Simulation summary

a Si dangling bond (backed by three N) near the interface of SiO2 on Si3N4 (model 2), 5.4 Å into the amorphous Si3N4 from interface 1 by r2SCAN meta-GGA (remark: one site in one model; a metastable level in HSE06; the defect moves or rebonds away from this site; the same calculation in HSE06 missed its lab check) -> transition level above valence band of amorphous Si3N4 (0/-1) 0.68 eV